Crystal & Symmetry & Method & Remark & Formation energy [eV/atom] & experimental value \\
\hline
rutile-type ZrO2 & - & DFT (PBE) & doubtful: it includes the strain energy of another functional's geometry & -3.37 & ZrO2 (phase not stated): formation enthalpy = -1098 kJ/mol (298.15 K) \\
orthorhombic TiC2O6 & C222 & DFT (r2SCAN) & - & -1.61 & - \\